DFT results

Crystal  Symmetry  Functional  Remark  Average electronic part of the relative permittivity  n_avg (long-wavelength limit, mean over directions)
AsCsMg4P2  P4/mmm  PBEsol  doubtful  7.035  2.652